First-principles data

We ran r2SCAN+rVV10 on Fm-3m Li2S(110) on I4mm Pb2ZrTiO6(110) [perovskite (100)] and found that its W_sep is 0.907 J m⁻², its shortest interatomic distance across the interface is 1.95 Å and its interface dipole barrier is 0.699 eV.

When a Mg3Sb2(0001) (P-3m1)/Ge(111) (Fd-3m) junction is calculated with r2SCAN+rVV10, the W_sep is 1.22 J m⁻², the shortest interatomic distance across the interface is 2.66 Å and the interface dipole barrier is -0.999 eV.

When a TiAl(101) (P4/mmm)/AlGaN2(100) (Pmc21) [wurtzite (11-20)] junction is calculated with r2SCAN+rVV10 (remark: this method failed a lab check: work of separation), the W_sep is 2.69 J m⁻².

When a Pr2O2Se(01-11) (P-3m1)/CdTe(110) (F-43m) junction is calculated with r2SCAN+rVV10, the W_sep is 0.319 J m⁻², the shortest interatomic distance across the interface is 2.30 Å and the interface dipole barrier is -0.711 eV.

When a RuO2(100) (P42/mnm)/MoO3(100) (Pnma) junction is calculated with r2SCAN+rVV10 (remark: this method failed a lab check: work of separation), the W_sep is 0.195 J m⁻².

We ran r2SCAN+rVV10 on an YN(100) (Fm-3m)/MgCN2(01-12) (R-3m) junction and found that its W_sep is 0.477 J m⁻², its shortest interatomic distance across the interface is 2.71 Å and its interface dipole barrier is 0.170 eV.

When a BaSnO3(100) (Pm-3m)/Sr2Nb2O7(010) (Cmc21) junction, coincidence cell 2 is calculated with r2SCAN+rVV10, the W_sep is 1.17 J m⁻², the shortest interatomic distance across the interface is 2.14 Å and the interface dipole barrier is 0.462 eV.

When Fm-3m KF(100) on P2/c GdTaO4(001) is calculated with r2SCAN+rVV10, the W_sep is 0.867 J m⁻², the shortest interatomic distance across the interface is 2.28 Å and the interface dipole barrier is -2.43 eV.

We ran r2SCAN+rVV10 on a Nd(0001) (P63/mmc)/CaF2(111) (Fm-3m) junction (remark: this method failed a lab check: work of separation) and found that its W_sep is 0.865 J m⁻².

When a BiVO4(010) (C2/c)/NdN(100) (Fm-3m) junction is calculated with r2SCAN+rVV10, the W_sep is 1.05 J m⁻², the shortest interatomic distance across the interface is 2.53 Å and the interface dipole barrier is 1.45 eV.

We ran r2SCAN+rVV10 on a SrF2(110) (Fm-3m)/HgCdTe2(100) (P-4m2) [zincblende (110)] junction and found that its W_sep is 0.235 J m⁻², its shortest interatomic distance across the interface is 2.22 Å and its interface dipole barrier is -0.969 eV.

When Fm-3m SrO(100) on R-3m GaGeTe(0001) is calculated with r2SCAN+rVV10, the W_sep is 0.322 J m⁻², the shortest interatomic distance across the interface is 3.55 Å and the interface dipole barrier is -0.360 eV.

When an InF3(10-11) (R-3c)/ZnP2(001) (P43212) junction, coincidence cell 2 is calculated with r2SCAN+rVV10, the W_sep is 0.951 J m⁻², the shortest interatomic distance across the interface is 1.94 Å and the interface dipole barrier is 2.73 eV.

When a TiO2(101) (I41/amd)/MgSc2S4(110) (Fd-3m) junction is calculated with r2SCAN+rVV10, the W_sep is 0.792 J m⁻², the shortest interatomic distance across the interface is 2.06 Å and the interface dipole barrier is 0.0233 eV.

When V(110) on a Ti-ended 211 MAX-structured Ti2AlN(0001) substrate is calculated with r2SCAN+rVV10, the W_sep is 5.04 J m⁻², the metal–substrate work of adhesion Wa (not exceeding 2σ_metal) is 5.04 J m⁻², the angle of contact is 43.7 ° and the interfacial spacing d is 2.33 Å.

We ran r2SCAN+rVV10 on a PbCl2(100) (Pnma)/CdSe(10-10) (P63mc) junction, coincidence cell 4 and found that its W_sep is 0.443 J m⁻², its shortest interatomic distance across the interface is 2.65 Å and its interface dipole barrier is 0.229 eV.

We ran r2SCAN+rVV10 on Bi(0001) on a Ti-ended 211 MAX-structured Ti2AlC(0001) substrate and found that its W_sep is 2.59 J m⁻², its metal–substrate work of adhesion Wa (not exceeding 2σ_metal) is 0.622 J m⁻², its angle of contact is 0 ° and its interfacial spacing d is 2.33 Å.

When a BiOBr(001) (P4/nmm)/BiCuS2(001) (Pnma) junction is calculated with r2SCAN+rVV10, the W_sep is 0.269 J m⁻², the shortest interatomic distance across the interface is 3.45 Å and the interface dipole barrier is -0.00133 eV.

When a NaI(100) (Fm-3m)/AgYTe2(001) (P-421m) junction is calculated with r2SCAN+rVV10, the W_sep is 0.251 J m⁻², the shortest interatomic distance across the interface is 3.16 Å and the interface dipole barrier is -0.999 eV.

We ran r2SCAN+rVV10 on a LaYO3(001) (Pnma)/GeO2(110) (P42/mnm) junction, coincidence cell 2 and found that its W_sep is 2.71 J m⁻², its shortest interatomic distance across the interface is 1.84 Å and its interface dipole barrier is -3.70 eV.

When a RuO2(100) (P42/mnm)/BaPd(010) (Cmcm) junction, coincidence cell 2 is calculated with r2SCAN+rVV10, the W_sep is 2.21 J m⁻², the shortest interatomic distance across the interface is 2.19 Å and the contact potential Vc is 3.59 eV.

We ran r2SCAN+rVV10 on a Mg2PN3(100) (Cmc21)/Zn2PN3(100) (Cmc21) junction and found that its W_sep is 3.36 J m⁻², its shortest interatomic distance across the interface is 2.02 Å and its interface dipole barrier is -1.87 eV.

We ran r2SCAN+rVV10 on Im-3m Fe(100) on Pnma SrZrO3(010) (remark: this method failed a lab check: work of separation) and found that its W_sep is 2.07 J m⁻².

We ran r2SCAN+rVV10 on a NaCl(100) (Fm-3m)/AgAlS2(101) (I-42d) junction, coincidence cell 2 and found that its W_sep is 0.341 J m⁻², its shortest interatomic distance across the interface is 2.25 Å and its interface dipole barrier is -1.70 eV.